DFT results

Q: What does DFT (PBEsol) give for the (0 1 0) surface of monoclinic IrPtGeSi (space group P2₁/m) (t_film = 5.4 Å)?
A: The N(E) within ~0.2 eV of EF is 0.486 states/eV per atom.

Task: estimate the AM05 result for tetragonal K₂La₂ZrSn₃O₁₂ (space group I4mm) (remark: doubtful: it includes the strain energy of another functional's geometry).
Answer: KLaSn₂O₆–KLaZr₂O₆ mixing energy (P4/mmm endmembers as reference) -11.68 meV atom⁻¹

Q: What does DFT (PBE) give for monoclinic CoNiGeSi (space group P2₁/m) (remark: doubtful: it includes the strain energy of another functional's geometry)?
A: The formation energy from the elements is -0.3 eV/atom.

Task: estimate the DFT (PBEsol) result for the (101̄0) surface of hcp osmium (t_film = 14.2 Å).
Answer: surface energy per unit area 3.9 J/m^2

Task: estimate the PBE+D3(BJ) result for a two-dimensional structure of triclinic As₂S₃ (arsenious sulfide) (space group P1̄) (1 ML).
Answer: calculated E_gap 2.1 eV
In experiments on bulk As2S3 (phase not stated), the band gap is 2.5 eV (single crystal, indirect, optical absorption).

Task: estimate the PET-OMat-S+D3(BJ) (machine-learned potential) result for a two-dimensional structure of monoclinic HfZrSn₂S₈ (space group Pm) (2-layer-thick film).
Answer: cleavage energy Ecl 0.4 J/m^2

Q: What does PBE+D3(BJ) give for a neutral Se-on-S antisite in Pt3SSe5 (space group P3m1) (36-atom cell)?
A: The mean outward NN displacement Δr around the defect is 0.040 Å and the largest displacement of a host atom is 0.091 Å.

Q: What does DFT (PBEsol) give for the (1 0 1) surface of tetragonal Pt₃Al (space group I4/mcm) (t_film = 4.5 Å)?
A: The N(E) within ~0.2 eV of EF is 0.876 states/eV per atom.